monoclinic BiY3S6 (P21/m, no. 11); an optimally tuned hybrid with spin-orbit coupling; calculated band gap Eg: 2.29 eV
As16S17 (P1); DD-RSH-CAM with spin-orbit coupling; calculated band gap Eg: 3.02 eV
orthorhombic BaTeF6 (Fdd2, no. 43); HSE06; calculated band gap Eg: 7.10 eV
monoclinic Zn5Mn2 (C2/c, no. 15); r2SCAN; calculated band gap Eg: 0.00 eV
orthorhombic AlInMgO4 (Cmcm, no. 63); HSE06; calculated band gap Eg: 3.76 eV
tetragonal ZnBe2Rh2 (I4/mmm, no. 139); r2SCAN; calculated band gap Eg: 0.00 eV
tetragonal BeAg2SiTe4 (I-42m, no. 121); HSE06+D3; calculated band gap Eg: 0.88 eV
triclinic MnAgF6 (P-1, no. 2); r2SCAN+U; calculated band gap Eg: 0.62 eV